Simulation summary

Crystal & Symmetry & Case & Method & Mean distance to the nearest neighbour [Å] & Distance between the film's outermost nuclei [Å] & Shortest distance between two atoms [Å] \\
\hline
(100)-oriented Mn$_{2}$FeGe surface & #40 & d$_{slab}$ = 4.2 Å & PBE & 2.499 & 2.586 & 2.367 \\
(010)-oriented PdNiSi$_{2}$ surface & #26 & d$_{slab}$ = 5.9 Å & PBE & 2.354 & 4.805 & 2.320 \\
Ni2Ge & P63/mmc & (10-10) surface, 7.0 Å film & PBE & 2.375 & 5.840 & 2.260 \\
(11$\bar{2}$0)-oriented BeTiB surface & #187 & d$_{slab}$ = 4.9 Å & PBE & 1.992 & 3.364 & 1.794 \\